{"compound": "FeO6Rb2Se2", "space_group": "#166", "system": "in the K2FeSe2O6 lattice", "method": "MACE-MPA-0 (machine-learned potential)", "VRH shear modulus G [GPa]": 23.05, "isotropic Young's modulus in the Voigt–Reuss–Hill (VRH) scheme [GPa]": 61.56, "elastic stiffness coefficient c11 [GPa]": 105.4, "elastic stiffness coefficient c12 [GPa]": 57.52, "elastic stiffness coefficient c13 [GPa]": 33.74, "elastic stiffness coefficient c33 [GPa]": 102.6}
{"compound": "ordered K0.5Li0.5NbSe3", "space_group": "#146", "method": "SevenNet-0 (machine-learned potential)", "VRH shear modulus G [GPa]": 6.23, "isotropic Young's modulus in the Voigt–Reuss–Hill (VRH) scheme [GPa]": 16.47, "elastic stiffness coefficient c11 [GPa]": 33.03, "elastic stiffness coefficient c12 [GPa]": 12.94, "elastic stiffness coefficient c13 [GPa]": 7.60, "elastic stiffness coefficient c33 [GPa]": 21.14}